Computed values

- SiO2(101) (α-cristobalite, 4.9 single silanols/nm²), gain peak (mostly the free O-H stretch of hydrogen-bonded OH2 bonded to La) in the infrared difference spectrum (after less before, reacting groups only, field normal to the surface, 20 cm-1 line width) of the step La-O-H* + Hf(NMe2)4 → La-O-Hf(NMe2)3* + HNMe2 (earlier: LaCp3 binds at O-H and loses Cp as CpH, then H2O replaces the grafted group's Cp with OH, releasing CpH (twice)), A_cell = 1.6 nm²: r²SCAN+rVV10 (remark: such values missed their lab check in r2SCAN+rVV10; other bonds also changed, which the equation doesn't show; the product may have lower forms) harmonic vibrational frequency 3841 cm-1
- β-Si3N4(0001) with 6.0 NH2/nm² and 6.0 NH/nm², band of the skeletal bend at CH bonded to two C and Ru (mixed with the antisymmetric Ru-C stretch of CH bonded to two C and Ru; the lower in wavenumber of 2 such; 2 modes per cell) at the reacting site after the step N-H* + RuCp2 → N-Ru(C5H5)* + CpH, A_cell = 1.5 nm²: HSE06-D3(BJ) (remark: such values missed their lab check in r2SCAN+rVV10; the product may have lower forms) intensity-weighted band center in the harmonic approximation 603 cm-1